Computed values

r2SCAN+rVV10 run on SiO2 (amorphous, surface OH: 4.1 nm⁻²), band of the Si-O stretch of OH bonded to Si (mixed with the Si-O stretch of O bonded to Hf and Si; the higher in wavenumber of 2 such; one mode per cell) at the reacting site after the step O-H* + O-HfCl3* → (O)2HfCl2* + HCl (earlier: HfCl4 binds at O-H and loses Cl as HCl), cell covering 1.5 square nanometres (remark: such values missed their lab check in r2SCAN+rVV10; one small patch, and a learned potential made the glass; the product may have lower forms) finished: harmonic normal-mode frequency = 1024 cm-1
DFT (r2SCAN) run on beta-Si3N4, Si(N)–Ti(Si) complex, charge +2, Cs symmetry, local vibrational mode: the 2nd highest of 2, mostly of atoms other than the defect's Si, in a phonon gap (remark: its lab check passed, but had no case like this; the ground state's spin is unsure; may lie within the host's longitudinal optical band) finished: mode frequency (harmonic) = 770 cm-1, ν̃_harm (¹⁴N → ¹⁵N at an N 1.94 Å from the defect Si) = 755 cm-1